According to r²SCAN+rVV10 shifted to the HSE06 gap, GaSiSe (R-3m) has a refractive index at long wavelengths of 2.88, an electronic permittivity of 8.32, a refractive index at 589 nm of 3.16, a birefringence at long wavelengths of 0.014, a birefringence at 589 nm of 0.064 and an onset of direct absorption at 1 per μm of 1.77 eV.
According to r²SCAN+U, CuNi3O4 (Cmmm) has a bulk over shear modulus of 2.17, a longitudinal sound speed of 6.82 km/s, a transverse sound speed of 3.64 km/s, a mean sound speed of 4.07 km/s, a Debye temperature of 577 K and a minimum lattice thermal conductivity of 1.8 W/(m K).